First-principles data

| crystal | symmetry | system | method | remark | surface energy [J/m2] |
|---|---|---|---|---|---|
| AlPdTi (10-10) | P63/mmc | thickness t = 3.8 Å | MS-B86bl | doubtful: it includes the strain energy of another functional's geometry | 1.98 |
| YBa2S3 (010) | C2/m | thickness t = 12.6 Å | SevenNet-l3i5 (machine-learned potential) | - | 0.62 |
| Rb4CsBr5 (100) | Immm | thickness t = 9.8 Å | DFT-LDA | doubtful: it includes the strain energy of another functional's geometry | 0.25 |
| Y4ScCu5 | P4/mmm | (101) surface, 13.3 Å film | HSE06 hybrid DFT | doubtful: it includes the strain energy of another functional's geometry | 1.42 |